DFT results

PBEsol gives AuZr2C [R-3m] a bulk modulus of 160 GPa.